Q: What does r2SCAN+rVV10 give for MoAs2Te2 [R-3m]?
A: The density is 6.48 g/cm³, the energy above competing phases is 10 meV/atom and the cohesive energy is 3.58 eV/atom.